| Formula | Space group | Theory | Result |
|---|---|---|---|
| Pt3Se4Te2 | P3m1 | DFT (LDA) | volume 21.2 Å³ per atom |
| Ga2NAs | P3m1, #156 | PBEsol+D3(BJ) | density of states within about 0.2 eV of the Fermi level 0.119 states/eV per atom |
| BaSrZrTiO6 | F-43m, #216 | DFT-PBEsol | energy of formation -3.31 eV per atom |
| NiPd | R-3m, #166 | DFT-PBEsol | density of states within about 0.4 eV of the Fermi level 1.468 states/eV per atom; spin polarisation near the Fermi level -60.30 %; largest spin moment on one atom 0.818 μB |